Computed values

Calculations on a neutral Sb vacancy (next to 1 Al, 2 Ga and 1 In) in InGa2AlSb4 (Amm2) (32-atom cell, from the pure elements) with DFT-r2SCAN yield a defect formation enthalpy ΔHf of 2.7 eV.
Calculations on neutral lead on the selenium site (site 1 of 3) in monoclinic Pb₅SSe₃Te (Cm) (30-atom cell, from the pure elements) with PET-OMat-S (machine-learned potential) yield a defect formation enthalpy ΔHf of 2.7 eV.
With PET-OMAD-S (machine-learned potential), we obtain for neutral zinc on the magnesium site in trigonal MgAu₂ZnAl (P3m1) (30-atom cell, from the pure elements) a defect formation enthalpy ΔHf of 0.6 eV.
With MACE-MPA-0 (machine-learned potential), we obtain for a neutral chromium monovacancy in tetragonal La₂Cr₂CSi₂ (I4/mmm) (35-atom cell, from the pure elements) a defect formation enthalpy ΔHf of 2.4 eV.
With DFT (LDA), we obtain for a neutral selenium monovacancy (site 2 of 2) in monoclinic PbCd₃S₃Se (Cm) (32-atom cell, from the pure elements) (remark: doubtful: it includes the strain energy of another functional's geometry) a defect formation enthalpy ΔHf of 2.1 eV.
With AM05, we obtain for a neutral In-on-Sb antisite (site 3 of 6) in In3Ga4AsSb6 (Cm) (42-atom cell, from the pure elements) (remark: doubtful: it includes the strain energy of another functional's geometry) a defect formation enthalpy ΔHf of 1.3 eV.
With PET-OMAD-S (machine-learned potential), we obtain for a neutral Te vacancy (site 3 of 4) in CuGa5Te8 (C2) (42-atom cell, from the pure elements) a defect formation enthalpy ΔHf of 1.7 eV.
Calculations on neutral tantalum on the antimony site in tetragonal Ta₂NbSb (P4₂/mmc) (32-atom cell, from the pure elements) with DFT-r2SCAN yield a defect formation enthalpy ΔHf of 0.7 eV.
With LAK, we obtain for a neutral native cadmium interstitial in trigonal CdGeTeO₆ (P312) (27-atom cell, from the pure elements) (remark: doubtful: it includes the strain energy of another functional's geometry) a defect formation enthalpy ΔHf of 3.6 eV.
With PET-OMat-S (machine-learned potential), we obtain for neutral chromium on the titanium site (site 1 of 2) in orthorhombic Ti₃CrN₄ (Pmmm) (32-atom cell, from the pure elements) a defect formation enthalpy ΔHf of 2.7 eV.
With r2SCAN+SOC, we obtain for a neutral Sn-on-In antisite in Zr2InSn (P4/mmm) (32-atom cell, from the pure elements) a defect formation enthalpy ΔHf of 0.1 eV.
Calculations on a neutral tin monovacancy (site 1 of 2) in rhombohedral Sn₃Se₄ (R3̄m) (28-atom cell, Se-rich) with rVV10 yield a defect formation enthalpy ΔHf of 0.3 eV.
Calculations on a neutral fluorine interstitial defect in monoclinic CaNbSi₂O₇ (C2) (33-atom cell, from the pure elements) with r2SCAN+D3(BJ)-ATM (remark: doubtful: it includes the strain energy of another functional's geometry) yield a defect formation enthalpy ΔHf of -3.9 eV.
With DFT-PBEsol, we obtain for a neutral hydrogen interstitial defect in cubic Y₆Al₂N (Fm3̄m) (36-atom cell, from the pure elements) a defect formation enthalpy ΔHf of -1.1 eV.
With optB88-vdW, we obtain for a neutral boron interstitial defect in hexagonal BaPtCu (P6̄m2) (24-atom cell, from the pure elements) (remark: doubtful: it includes the strain energy of another functional's geometry) a defect formation enthalpy ΔHf of 1.6 eV.
Calculations on a neutral magnesium monovacancy (site 2 of 3) in tetragonal Ba₂Mg₄Sn₃Bi (P4̄m2) (30-atom cell, from the pure elements) with DFT-r2SCAN yield a defect formation enthalpy ΔHf of 1.9 eV.
With DFT-HSE06, we obtain for a neutral titanium monovacancy (site 4 of 4) in triclinic ZrTi₄VN₆ (P1) (36-atom cell, from the pure elements) (remark: doubtful: it includes the strain energy of another functional's geometry) a defect formation enthalpy ΔHf of 2.3 eV.
Calculations on neutral tellurium on the scandium site (next to 1 As, 2 Ge and 3 Te) in triclinic Sc₆GeAs₂Te₃ (P1̄) (36-atom cell, from the pure elements) with r2SCAN+SOC (remark: doubtful: it includes the strain energy of another functional's geometry) yield a defect formation enthalpy ΔHf of 3.6 eV.
With DFT-PBEsol, we obtain for a neutral aluminum monovacancy (next to 4 P) in tetragonal InAl₃P₂As₂ (P4̄m2) (32-atom cell, from the pure elements) a defect formation enthalpy ΔHf of 4.7 eV.
With SOGGA11, we obtain for neutral titanium on the scandium site in rhombohedral Sc₃Ti₅N₈ (R3̄m) (32-atom cell, from the pure elements) (remark: doubtful: it includes the strain energy of another functional's geometry) a defect formation enthalpy ΔHf of 0.2 eV.
Calculations on a neutral V-on-Hf antisite in Ba3Hf2VO9 (P-3m1) (30-atom cell, from the pure elements) with DFT-PBEsol (remark: doubtful) yield a defect formation enthalpy ΔHf of 3.3 eV.
Calculations on neutral titanium on the indium site in hexagonal Ti₄InSnC₂ (P6̄m2) (32-atom cell, from the pure elements) with DFT-HSE06 (remark: doubtful: it includes the strain energy of another functional's geometry) yield a defect formation enthalpy ΔHf of 1.4 eV.
Calculations on a neutral cadmium monovacancy (next to 4 Se) in rhombohedral Cd₂Zn₃SSe₄ (R3m) (30-atom cell, from the pure elements) with DFT-PBEsol yield a defect formation enthalpy ΔHf of 2.9 eV.
With SCAN+rVV10, we obtain for neutral selenium on the tin site (site 1 of 4) in trigonal ZrSn₄S₂Se₈ (P3m1) (45-atom cell, from the pure elements) (remark: doubtful: it includes the strain energy of another functional's geometry) a defect formation enthalpy ΔHf of 1.9 eV.